Calculated properties

Compound & Case & Functional & Remark & r‡(H–C) for the reacting atoms [Å] & r‡(Hf–O) for the reacting atoms [Å] & r‡(O–H) for the reacting atoms [Å] & Transition-state Hf···C separation, minimum of 5 reacting pairs [Å] & Longest reacting Hf–C bond distance in the transition-state structure, of 5 [Å] \\
\hline
a-HfO₂ slab with 6.7 surface OH per nm² & reaction O-H* + HfCpCl3 → O-HfCl3* + CpH (HfCpCl3 = trichloro(cyclopentadienyl)hafnium) at a full inhibitor layer of acetic acid (bound by AcOH + OH* → C2H3O2* + H2O; 6.7 per nm²), less one molecule per cell,, 1.19 nm² cell & r2SCAN+rVV10 & a surface atom is drawn up, over an unknown barrier; an unconfirmed saddle; one patch of a glass that a learned potential made & 1.45 & 2.03 & 1.21 & 3.44 & 4.06 \\